Simulation summary

[r2SCAN meta-GGA] La₂Zr₂O₅S₂ [I4/mmm, No. 139]: static permittivity = 17.0
[r2SCAN meta-GGA] cubic spinel AgIn₅S₈ [F-43m, No. 216]: static permittivity = 13.1